Computed values

CaCdI4 [C2/m] was studied in r2SCAN shifted to the HSE06 gap+SOC, where its refractive index at long wavelengths equals 2.09, its electronic permittivity equals 4.38, its refractive index at 589 nm equals 2.19, its birefringence at long wavelengths equals 0.032, its birefringence at 589 nm equals 0.038 and its Abbe number equals 15.

CuPtY2 [Pmc2_1] was studied in DFT (r2SCAN), where its interband ε2 (3 eV) equals 9.9 and its interband ε2 (5 eV) equals 6.8.

BiCa3Pd8 [R3m] was studied in DFT (r2SCAN), where its states at the Fermi level per eV per atom of its element (Ca 3d) equals 0.20, its states at the Fermi level per eV per atom of its element (Pd 4d) equals 0.58, its states at the Fermi level per eV per atom of its element (Bi 6s) equals 0.030 and its states at the Fermi level per eV per atom of its element (Bi 6p) equals 0.99.

Within DFT (r2SCAN), SrP2O6 [P21/c] is found to have an electron density of states mass of 0.51 m_e, an effective density of conduction states at 300 K of 9.2e+18 per cm³, a distance to the next conduction band of 1.13 eV, a hole mass of 13 m_e, a hole density of states mass of 9.8 m_e and an effective density of valence states at 300 K of 7.7e+20 per cm³.